Na4MoSe5 (space group P-1, #2) was studied in r2SCAN, where its density equals 3.48 g cm⁻³, its decomposition energy ΔEd (compound minus competing phases) equals 60 meV atom⁻¹ and its crystal binding energy relative to isolated atoms equals 3.20 eV/atom. Within r2SCAN+U, Cu3Ni2Re2O12 (space group Pn-3, #201) (remark: the magnetic order is undecided) is found to have a site magnetic moment (max.) of 1.72 μB, a μ0M of 0.41 T and an energy by which FM order is favored over the best competing order of 0.0 meV per magnetic atom. Ti4MnNi3Pb2Sb2 (space group Cmm2) was studied in PBEsol, where its density equals 8.60 g cm⁻³ and its N(EF) equals 0.30 per eV per atom. Co2Ni6Cu2H5 (0001) (space group P-3m1, #164) was studied in r2SCAN, where its surface energy equals 1.09 J/m². Within r2SCAN+rVV10, Cr2GeTe3 (space group P21/m, #11) is found to have an E_f of -0.35 eV/atom. LiVCo2 (space group Fm-3m) was studied in r2SCAN, where its shear modulus equals 78 GPa and its E equals 194 GPa. MnAl3N4 (space group Cm, #8) was studied in r2SCAN, where its bulk modulus B equals 197 GPa. Ba2GeSiP4 (space group P-1) was studied in r2SCAN, where its density equals 3.99 g cm⁻³, its decomposition energy ΔEd (compound minus competing phases) equals 162 meV atom⁻¹ and its crystal binding energy relative to isolated atoms equals 3.95 eV/atom. Cr (space group Im-3m) (no spin) was studied in r2SCAN, where its density equals 7.63 g cm⁻³, its crystal binding energy relative to isolated atoms equals 3.23 eV/atom and its N(EF) equals 0.585 per eV per atom. When Cr (Im-3m) is measured, the density is 7.19 g/cm³ (wrought metal) and the cohesive energy is 4.12 eV per atom (sublimation energy). Cu2NiSiO6 (space group R3) (start: HSE06) was studied in G0W0 from HSE06, where its G₀W₀(HSE06) fundamental gap equals 1.29 eV, its minimum spin-conserving direct band gap (HSE06+G0W0) equals 1.31 eV, its spin splitting of the conduction band edge (HSE06+G0W0) equals 4.01 eV and its VBM spin splitting (G0W0, HSE06 starting point) equals 0.40 eV. Within r2SCAN+rVV10, Cu2Ta2Se5 (space group P21, #4) is found to have a volume per atom of 22.2 Å^3/atom. Within r2SCAN, SrNb (space group P-3m1) is found to have a density of 3.81 g cm⁻³, a decomposition energy ΔEd (compound minus competing phases) of 34 meV atom⁻¹, a crystal binding energy relative to isolated atoms of 4.08 eV/atom and a N(EF) of 0.87 per eV per atom.